Calculated properties

| formula | space group | system | functional | remark | result |
|---|---|---|---|---|---|
| reaction of B(CH₃)₂(OH) with H₂O to form B(CH₃)(OH)₂ and CH₄ in the gas phase | - | - | ωB97M-V//ωB97X-D3(BJ) | this method missed its lab check on activation energies | enthalpy barrier at 298 K with respect to the free reactants on the singlet potential energy surface 120.8 kJ mol⁻¹ |
| 3C-SiC | - | Si-site Mo, 3C polytype, charge 0, spin 1, about Td symmetry, nucleus: Si with 4 C at 1.89 Å, 4.36 Å from the atom with the most spin, mean of 6 alike | DD-PBE0 on HSE06 geometries | - | Voronoi atomic spin population ρ 0.001 electrons |
| missing W atom near the interface between an amorphous Al₂O₃ overlayer and monolayer WSe₂ | - | distance 3.2 Å from interface 2 into the WSe₂ monolayer, site bonded to 6 Se atoms | HSE06+D3(BJ) | one site in one model; the carrier is trapped on other atoms nearby | total spin magnetic moment (q = -2) 2 μ_B; minimum Se–Se distance across the vacancy (q = -2) 3.21 Å; largest local magnetic moment by Hirshfeld analysis, on W, charge state -2 0.42 μ_B |
| the gas-phase dissociation Ga(OH)(Me-amd)2⁻ (rearranged) → Ga(OH)(Me-amd) + Me-amd⁻ | - | Me-amd: N,N'-dimethylacetamidinato | ωB97M-V//ωB97X-D3(BJ) | not checked against measurements; the ion is at best metastable; a dipole-bound anion wouldn't show in this basis | dissociation energy D_0 1.93 eV |
| Al–Cl bond cleavage in surface-bound Al(CH₃CH(CH₂)CH₃)3Cl, giving adsorbed Al(CH₃CH(CH₂)CH₃)3 and adsorbed Cl, on Al-terminated D023 ZrAl₃(110) | - | - | r2SCAN+rVV10//rev-vdW-DF2 | the same calculation in rev-vdW-DF2 missed its lab check; a reactant or product has no intact minimum | reaction barrier measured from the adsorbed reactant 0.50 eV |
| gas-phase ligand-exchange reaction Sn(N(CH₃)₂)4 + BH₃ → SnH(N(CH₃)₂)3 + BH₂N(CH₃)₂ | - | - | PW6B95-D3(BJ)//ωB97X-D3(BJ) | not checked against measurements | 298 K reaction enthalpy -170.4 kJ mol⁻¹ |
| Ca/Mo co-substituted Pca2₁ HfO₂ (Ca on 3.12% of cation sites, Mo on 3.12% of cation sites) | - | unstressed, one Hf₃₀CaMoO₆₄ special quasi-random structure, single-domain, long axis labelled 1, positive 3 along the polarization relative to the fluorite parent phase | r2SCAN+rVV10 | - | piezoelectric tensor component e33 at fixed internal coordinates 0.62 C/m2; internal-strain part of the piezoelectric stress constant e33 -2.08 C/m2; clamped-ion elastic constant C33 449 GPa |
| Al2SbAs | P-4m2 | interstitial Au, an ordered alloy | HSE | - | d_min(Au–Al), q = +1 2.59 Å; d_min(Au–Al), q = -1 2.51 Å |
| PF₃* on CsCl-structured RuSi(110), Ru/Si-terminated, precovered with 14.4 Si nm⁻² | - | slab cell with a surface area of 0.97 nm² | rev-vdW-DF2 | this method missed its lab check on clean surfaces; an adsorbed state may be short-lived; it binds differently on the clean surface | adsorption energy difference from the bare surface (positive if weaker) 1.32 eV |
| gaseous GaBr3(OMe2) | - | name: tribromo(dimethyl ether)gallium | binary-encounter-Bethe (BEB) theory on G0W0 levels//ωB97X-D3(BJ) | not checked against measurements | kiz (Maxwellian, Te = 2 eV) 7e-16 m³/s; kiz (Maxwellian, Te = 3 eV) 5.7e-15 m³/s; kiz (Maxwellian, Te = 5 eV) 3.6e-14 m³/s; kiz (Maxwellian, Te = 10 eV) 1.7e-13 m³/s |
| antipolar orthorhombic (Pbca) Hf0.5Zr0.5O2 with Al on 6.25% of the cation sites, Gd on 6.25% of the cation sites and compensating vacancies on 3.12% of the O sites | - | stress-free, one quasi-random Hf14Zr14Al2Gd2O62 cell | r2SCAN+rVV10 | - | average Bader charge per Al atom 2.60 e; average Bader charge per Hf atom 2.72 e; average Bader charge per Zr atom 2.68 e; average Bader charge per Gd atom 2.21 e; average Bader charge per O atom -1.37 e |
| tetragonal TiAl₃ | I4/mmm | Ar at an interstitial site, Ar kicks one Al atom off its site and occupies it, Ar pressure of 1 bar, assuming no compound formation | r2SCAN+rVV10 on rescaled r2SCAN geometries | not checked against measurements; the lowest interstitial has a host atom off its site, which may take a high barrier to reach; in the undisturbed crystal it would dissolve less, bind to vacancies much more strongly and perhaps move faster | log10 of the argon solubility (atoms per host atom) at 100 °C -118.6; log10 of the argon solubility (atoms per host atom) at 400 °C -68.5; log10 of the argon solubility (atoms per host atom) at 800 °C -45.3 |